Calculated properties

crystal; symmetry; case; theory; result; observed
Ti2AlGe3; Amm2; -; r²SCAN; "density 5.96 g/cm³; energy above competing phases -7 meV/atom; cohesive energy 4.57 eV/atom; states at Fermi level 0.30 per eV per atom"; -
NdCr2B6; Immm; -; r²SCAN; "density 6.07 g/cm³; energy above competing phases 21 meV/atom; states at Fermi level 0.33 per eV per atom"; -
ZnMo2O4; Fd-3m; -; r²SCAN+U; "density 6.34 g/cm³; energy above competing phases -16 meV/atom"; -
Ag2Nb4O11; Cc; -; r²SCAN; "density 6.09 g/cm³; energy above competing phases 4 meV/atom; cohesive energy 6.11 eV/atom"; -
MgNi6Si4; R-3m; -; r²SCAN; "density 6.32 g/cm³; energy above competing phases 98 meV/atom; cohesive energy 4.80 eV/atom; states at Fermi level 0.46 per eV per atom"; -
Sb2TeI; R-3m; -; r²SCAN+rVV10; "density 5.88 g/cm³; energy above competing phases 17 meV/atom; cohesive energy 2.57 eV/atom; states at Fermi level 0.01 per eV per atom"; -
Ti; Pm-3n; nonmagnetic calculation; r²SCAN; "density 4.57 g/cm³; cohesive energy 4.44 eV/atom; states at Fermi level 2.892 per eV per atom"; "Ti (P63/mmc): cohesive energy = 4.87 eV per atom (heat of atomization); Ti (phase not stated): density = 4510 kg/m³ (100 K)"
LaMoGe3; P63/mmc; -; r²SCAN; "density 7.57 g/cm³; energy above competing phases 10 meV/atom; cohesive energy 4.75 eV/atom; states at Fermi level 0.32 per eV per atom"; -
Sc4TiN5; Immm; -; r²SCAN; "density 4.53 g/cm³; energy above competing phases 8 meV/atom; cohesive energy 6.60 eV/atom; states at Fermi level 0.18 per eV per atom"; -
Al31RhO48; R3; -; r²SCAN; "density 4.14 g/cm³; energy above competing phases 9 meV/atom; cohesive energy 6.39 eV/atom"; -
ZrTaC2; R-3m; -; r²SCAN; "density 10.26 g/cm³; energy above competing phases -13 meV/atom; cohesive energy 8.12 eV/atom; states at Fermi level 0.27 per eV per atom"; -
Mg2Ni3O8; C2/m; -; r²SCAN+U; "density 4.68 g/cm³; energy above competing phases 74 meV/atom"; -
BiScSe3; P2_1/m; -; r²SCAN; "density 5.81 g/cm³; energy above competing phases 29 meV/atom; cohesive energy 3.95 eV/atom"; -
4H-SiC; P63mc; -; r²SCAN+rVV10; "density 3.23 g/cm³; energy above competing phases -323 meV/atom; cohesive energy 6.59 eV/atom"; "density = 3.19 g/cm³ (4-layer polytype, ceramic, sintered, mixed 4H/6H, powder with 0.22 wt% O); SiC (phase not stated): cohesive energy = 6.34 eV per atom (bulk 3D crystal)"
Zn4TeS3; Pmn21; -; r²SCAN+rVV10; "density 4.73 g/cm³; energy above competing phases 35 meV/atom; cohesive energy 3.14 eV/atom"; -
Ba3Nb2O8; R-3; nonmagnetic calculation; r²SCAN; "density 5.31 g/cm³; cohesive energy 6.37 eV/atom"; -
Y4Sb3Se; Cmmm; -; GGA-PBEsol; "density 6.09 g/cm³; energy above competing phases 4 meV/atom; states at Fermi level 0.24 per eV per atom"; -
Sr2ZnAl; Amm2; -; r²SCAN; "density 3.43 g/cm³; energy above competing phases 31 meV/atom; cohesive energy 2.36 eV/atom; states at Fermi level 0.73 per eV per atom"; -
NaCaAsO4; Cmcm; -; r²SCAN; "density 3.51 g/cm³; energy above competing phases 23 meV/atom; cohesive energy 4.76 eV/atom"; -
Hf2CdBi2; I4/mmm; -; r²SCAN; "density 11.27 g/cm³; cohesive energy 3.73 eV/atom; states at Fermi level 0.621 per eV per atom"; -
Cr3AlC2; P6_3/mmc; -; r²SCAN; "density 5.26 g/cm³; energy above competing phases 34 meV/atom; cohesive energy 4.94 eV/atom; states at Fermi level 0.59 per eV per atom"; -
B20 CoSi; P213; no spin; r²SCAN; "density 6.87 g/cm³; cohesive energy 5.18 eV/atom; states at Fermi level 0.144 per eV per atom"; CoSi (P213): density = 6.58 g/cm³
CaSn3S4; Cm; -; r²SCAN+rVV10; "density 4.61 g/cm³; energy above competing phases 73 meV/atom; cohesive energy 4.05 eV/atom"; -
zinc-blende MgO; -; -; r²SCAN; "density 2.82 g/cm³; cohesive energy 5.10 eV/atom"; "MgO (Fm-3m): cohesive energy = 1000 kJ/mol (enthalpy of atomization); MgO (periclase, Fm-3m): density = 3.6 g/cm³ (specific gravity)"